With LDA on rescaled PBEsol geometries, we obtain for the A step (close-packed, with a square microfacet) on the (111) surface of Co (Fm-3m) (unreconstructed, one layer high, from the vicinal (557) surface with terraces 12.0 Å wide) (remark: the same calculation in r2SCAN+rVV10 missed its lab check) a step formation energy per period of 564 meV and a step formation energy per length of 232.9 meV/Å.